Calculations on ZrAg2In [F-43m] with PET-OMAD-S (machine-learned potential) (remark: without LO-TO splitting) yield a top optical phonon of 181 cm⁻¹.

Calculations on intermetallic Ti$_{6}$HfAl [P-6m2, no. 187] (biaxial ε$_{∥}$ = -0.5%, (0001) plane) with GGA-PBEsol (remark: without LO-TO splitting) yield a top optical phonon of 290 cm⁻¹.

With r²SCAN, we obtain for Cd$_{3}$Hg$_{3}$Se$_{2}$Te$_{4}$ [Cm, no. 8] (remark: without LO-TO splitting) a top optical phonon of 173 cm⁻¹.

With r²SCAN, we obtain for silver calcium lead chloride (Ag$_{2}$CaPbCl$_{6}$) [R3, no. 146] (remark: without LO-TO splitting) a top optical phonon of 230 cm⁻¹.